Simulation summary

When the (11-20) facet of ordered InP0.6Sb0.4 (R3m, rhombohedral) (8.7-Å-thick slab) is calculated with r²SCAN+D4, the ionization potential is 5.1 eV.
When the (100) facet of ordered PdGe0.5Si0.5 (Pmn21, orthorhombic) (8.7-Å-thick slab) is calculated with PBEsol, the computed band gap is 0.0 eV.
When ordered Al0.75Ga0.25Sb (P-43m, cubic) is calculated with PBEsol, the volume is 29 Å³ per atom.
We ran LDA on a 2D form of ordered PtS0.75SeTe0.25 (Pm, monoclinic) (layer count 2) (remark: doubtful) and found that its work function is 5.0 eV.
We ran PBE on Bi on the Sn site (BiSn) in MgZnSnO4 (Imma, orthorhombic) (substituted fraction x = 1/4) (remark: doubtful) and found that its net spin moment of the cell is 0.201 μB and its largest spin moment on one atom is 0.038 μB.
When neutral Pb on the Si site (PbSi) in a sheet of Pb3SiC2 (24-atom simulation cell) is calculated with RPBE (remark: doubtful), the work function is 3.8 eV.
We ran PET-OMat-S+D3(BJ) (machine-learned potential) on a neutral N vacancy (site 2 of 8) in GeSi5N8 (Pm) (28-atom cell, from the pure elements) and found that its formation energy is 4.1 eV.
We ran PBEsol on the (11-20) surface of L11 CuNi (R-3m) (6.2 Å film) and found that its mean distance to the nearest neighbour is 2.394 Å, its distance between the film's outermost nuclei is 4.919 Å and its shortest distance between two atoms is 2.332 Å.
When Pb6S3SeTe2 (C2/m) is calculated with HSE06, the computed band gap is 1.0 eV.
We ran PET-OMat-S (machine-learned potential) on Ta2Ga3 (P4/m, tetragonal) and found that its formation energy is -0.1 eV per atom.
We ran LDA on the (001) surface of Ag (Fm-3m) (4.0 Å film) and found that its density of states within about 0.2 eV of the Fermi level is 0.317 states/eV per atom.
We ran PBEsol on Mg2Pt3O8 (R-3m, rhombohedral) and found that its formation energy is -1.3 eV per atom.